Computed values

formula & system & functional & remark & ⁷¹Ga quadrupolar coupling constant C_Q [MHz] \\
\hline
In-Ga-Zn oxide (amorphous, 1:3:2 metal atomic ratio) & Ga atom (bonded to 4 O; 3.97 Å from the defect) at interstitial H (charge +1; as a hydroxyl; nearest metals Zn at 2.4 Å, Zn at 2.5 Å, In at 2.6 Å, Zn at 2.7 Å and Zn at 3.0 Å) & HSE06 on r2SCAN geometries & such values missed their lab check; a learned potential made the glass; the sign means little, as η is near 1 & -18.1 \\